First-principles data

crystal & case & method & remark & result \\
\hline
product-side complex Ni(acac)I···SiH$_{2}$IOC(CH$_{3}$)(CHC(CH$_{3}$)(O)) formed in the gas-phase ligand exchange of Ni(acac)2 with SiH$_{2}$I$_{2}$ & triplet; acac: acetylacetonate & PW6B95-D3(BJ)//ωB97X-D3(BJ) & not checked against measurements; a ground state's spin is unsure & enthalpy at 298 K relative to the separated reactants -96.9 kJ/mol \\
O at the Σ9 (221)[1-10] symmetric tilt grain boundary in fcc Ir & substituting for Ir, 1.13 solute atoms per nm² & PBEsol+SOC + Landauer transport & the same calculation in r2SCAN missed its lab check on pure metals' clean boundaries; may not be converged & specific resistance added to the clean boundary's 0.036 fΩ m²; specific resistance 0.708 fΩ m²; mean electron reflection probability 57.0 %; Landauer conductance per area 0.8049 ×10¹⁵ S/m² \\
a-InGaZnO$_{4}$ (low density, 4.75 g/cc) & O atom (bonded to 1 In and 3 Zn; 3.15 Å from the defect) at two interstitial H from a split H2 (charge 0; as one H on metal and a hydroxyl; the metals nearest to either H are Zn at 1.9 Å, In at 1.9 Å, Ga at 2.4 Å, In at 2.5 Å and Zn at 3.2 Å) & DFT-r2SCAN & not checked against measurements; a learned potential made the glass; with the core hole its sign may differ & initial-state O 1s binding-energy shift (relative to its element's mean in the defect-free film) -0.18 eV; initial-state O 1s binding-energy shift (relative to the same atom without the defect) -0.36 eV \\
bare m-HfO$_{2}$($\bar{1}$11) surface & one impact of a neutral 50 eV Kr atom, normal incidence, aimed 0.1 Å from the highest Hf atom, on a line passing 1.69 Å from O at the top and 0.10 Å from Hf 0.9 Å below the top, slab at 0 K & r²SCAN molecular dynamics & not checked against measurements; one trajectory, not a mean & number of the slab's bonds left broken 0.00 \\
amorphous In-Ga oxide (In:Ga = 1:5) & O atom (bonded to 1 In and 2 Ga; 3.82 Å from the defect) at interstitial H (charge +1; as a hydroxyl; nearest metals Ga at 2.4 Å, Ga at 2.5 Å, Ga at 2.9 Å, In at 3.0 Å and Ga at 3.1 Å) & DFT-r2SCAN & not checked against measurements; a learned potential made the glass; includes a lasting rearrangement of the glass; without the cell's charged background, about 0.2 eV higher per unit of positive charge; with the core hole its sign may differ & initial-state O 1s binding-energy shift (relative to its element's mean in the defect-free film) -0.22 eV; initial-state O 1s binding-energy shift (relative to the same atom without the defect) 0.01 eV \\
aluminum nitride & Al vacancy adjacent to an Y atom occupying an Al lattice site, charge -1, spin 1, about Cs symmetry, nucleus: Al with 4 N at 1.78 to 1.92 Å, 3.14 Å from the atom with the most spin, mean of 2 alike & DD-PBE0 on HSE06 geometries & - & quadrupole coupling eQVzz/h of ²⁷Al -6.80 MHz; net spin on the atom (in its Voronoi cell) 0.000 electrons \\
amorphous In-Ga-Zn oxide (In:Ga:Zn = 2:1:3) & O atom (bonded to 2 In and 2 Zn; 2.63 Å from the defect) at an O vacancy holding two H (charge 0; as two H on metals; the missing O was bonded to 3 In and 1 Zn; nearest metals In at 2.0 Å, In at 2.1 Å, Zn at 2.5 Å, In at 2.6 Å and Zn at 3.2 Å) & HSE06 on r²SCAN geometries & such values missed their lab check; a learned potential made the glass & quadrupole coupling C_Q of ¹⁷O -2.97 MHz \\
amorphous ternary oxide containing indium and gallium in a mole ratio of 3 to 1 & O atom (bonded to 4 In; 2.93 Å from the defect) at interstitial H (charge -1; as H on metal; nearest metals In at 1.8 Å, In at 1.9 Å, In at 3.0 Å, In at 3.1 Å and In at 3.1 Å) & DFT-r2SCAN & not checked against measurements; a learned potential made the glass; usually not the lowest form at this charge; without the cell's charged background, about 0.2 eV higher per unit of positive charge; with the core hole its sign may differ & initial-state O 1s binding-energy shift (relative to its element's mean in the defect-free film) -0.35 eV; initial-state O 1s binding-energy shift (relative to the same atom without the defect) -0.17 eV \\